Simulation summary

crystal & symmetry & functional & result \\
\hline
triclinic C$_{18}$H$_{18}$CuN$_8$O$_{16}$ & P$\bar{1}$ & r2SCAN+rVV10 & occupation n_2p per N atom 2.1; band center ε_2p − E$_{VBM}$ of occupied N states -7.15 eV; occupation n_1s per H atom 0.6; band center ε_1s − E$_{VBM}$ of occupied H states -5.40 eV \\
monoclinic Y(OH)Se & P2$_1$/m & r²SCAN & occupation n_4p per Se atom 4.8; band center ε_4p − E$_{VBM}$ of occupied Se states -1.61 eV \\
trigonal LiPbPuBr$_6$ & P$\bar{3}$1c & HSE06 & computed smallest valence-to-conduction band separation at the same k-point 3.32 eV \\
monoclinic PdAu$_2$Bi$_2$ & C2/m & r²SCAN & volume-normalised absorption cross-section of a small spherical particle in water over 400–700 nm 14 μm²/μm³; volume-normalised absorption cross-section of a small spherical particle in water over 700–1350 nm 3.2 μm²/μm³ \\
monoclinic SrRhSb & P2$_1$/c & r2SCAN+rVV10 & elastic constant C$_{11}$ 91.1 GPa; elastic constant C$_{12}$ 34.9 GPa; elastic constant C$_{13}$ 41.5 GPa; elastic constant C$_{22}$ 75.3 GPa; elastic constant C$_{23}$ 56.2 GPa; elastic constant C$_{33}$ 87.9 GPa \\
tetragonal Sc$_4$Pt$_5$Cu & P4/mmm & r²SCAN & L* (CIELAB colour) 72; CIELAB a* 0.00; CIE b* 6; CIELAB chroma 6 \\
SrRh6Sn3Sb & P-6m2 & r²SCAN & intensity reflection coefficient at 450 nm 47 %; intensity reflection coefficient at 550 nm 50 %; intensity reflection coefficient at 633 nm 55 %; intensity reflection coefficient at 650 nm 56 % \\
rhombohedral Co$_2$CsAsBr$_8$ & R-3, no. 148 & r2SCAN+U+rVV10 & volume 30 Å^3/atom \\